| Compound | Space group | Functional | Bulk modulus [GPa] | observed |
|---|---|---|---|---|
| Ta3C2P | P63/mmc | r2SCAN | 286 | - |
| V2O5 | Pnma | r²SCAN+rVV10 | 53 | V2O5 (Pmmn): bulk modulus 50 GPa |